Computed values

lone Ru adatom on the Ag-alloyed Cu(111) surface, with Ag in 25% of top-layer sites by r2SCAN+rVV10 (remark: the added element's arrangement is assumed) => minimum adatom–Cu distance in the ground-state adsorption geometry 2.45 angstrom, vertical distance above the outermost atom of the clean surface, at the minimum-energy site 1.46 angstrom, Bader charge at the lowest-energy site 0.06 e, magnitude of the adatom's Hirshfeld magnetic moment (spin only) at the lowest-energy site 2.46 μB